First-principles data

transition-state theory on r2SCAN+rVV10 (no better than guessing on published processes) run on bare Mo(110) versus methylated amorphous SiO2 (a model of SiOCH), with 2.8 Si-CH3 and 1.4 OH per nm², initial uptake of bis(ethylcyclopentadienyl)ruthenium after the inhibitor butylphosphonic acid (100 Pa; a layer with a one-molecule gap in each cell wherever it stays, which leaves SiOCH with none), precursor at 10 Pa (remark: this method missed its lab check on sticking probabilities; first steps on ideal surfaces, not a film's selectivity; one patch of a glass that a learned potential made; the limits are for a further step that takes 1 s or no time; the slab may have a lower form; this approach missed its lab check on selectivity; uptake on Mo(110) may be too low; uptake on SiOCH may be too high) finished: lower limit of log10 of the uptake rate on Mo(110) over that on SiOCH (150 °C) = -26.8, upper limit of log10 of the uptake rate on Mo(110) over that on SiOCH (150 °C) = -22.8